When BaHfAs2 (P63/mmc) is calculated with HSE06, the lowest optical-branch frequency at the BZ center (negative for an imaginary mode) is 47.72 cm-1. When TiTaWAl (F-43m) is calculated with HSE06, the longitudinal wave velocity of the polycrystalline aggregate is 5.179 km s⁻¹, the isotropic aggregate VS is 2.657 km s⁻¹ and the θD from elastic constants is 349.5 K. When BaSc2As2 (I4/mmm) is calculated with OFR2, the D(E) averaged from about 0.2 eV below to about 0.2 eV above EF is 0.977 states/eV per atom. When In6AlSb7 (R3m) is calculated with mBEEF (remark: doubtful: it includes the strain energy of another functional's geometry), the formation energy from the elements is -0.20 eV atom⁻¹. When MoAs2 (P-6m2) (fixed CrAs2 cell) is calculated with r²SCAN (remark: without LO-TO splitting), the highest Γ-point phonon frequency is 389 cm-1. We ran r2SCAN+rVV10 on MnCo2Al (Fm-3m) ((001) in-plane biaxial strain of +1.6%, no out-of-plane cell relaxation) and found that its calculated electronic band gap is 0.00 eV. We ran LDA on MgPb2Zn2S5 (R3m) and found that its calculated electronic band gap is 0.18 eV. We ran PBEsol+DMFT on Hf4RhAg (P4/mmm) and found that its highest long-lived on-site d-electron moment in the paramagnetic (PM) phase is 0.076 μ_B, its max. d-shell μ_inst is 1.222 μ_B and its effective mass enhancement is 1.032.